DFT results

[transition-state theory on optB88-vdW//r²SCAN+rVV10] amorphous SiO2 with 4.1×10¹⁴ OH/cm², reaction O-H* + Ru(EtCp)2 → O-Ru(EtCp)* + EtCpH (Ru(EtCp)2 = bis(ethylcyclopentadienyl)ruthenium) at a full inhibitor layer of (diethylamino)trimethylsilane (bound by SiMe3(NEt2) + H* → SiC3H9* + C4H11N; 2.8 per nm²), less one molecule per cell,, supercell area 1.45 nm², p_gas = 10 Pa (remark: not checked against measurements; one patch of a glass that a learned potential made; the slab has a lower form; with estimated vibrations): common logarithm of k_des in s⁻¹ for the volatile product at 250 °C = 9.5
[transition-state theory on r²SCAN+rVV10] amorphous HfO2 with 6.7×10¹⁴ OH/cm², reaction O-H* + LaCp3 → O-La(C5H5)2* + CpH (LaCp3 = tris(cyclopentadienyl)lanthanum) at a full inhibitor layer of butanethiol (bound by BuSH + OH* → C4H9S* + H2O; 3.3 per nm²), less one molecule per cell,, supercell area 1.19 nm², p_gas = 10 Pa (remark: not checked against measurements; one patch of a glass that a learned potential made; with estimated vibrations): common logarithm of k_des in s⁻¹ for the volatile product at 250 °C = 9.4, log10 of the reaction probability per surface collision at 250 °C = -0.3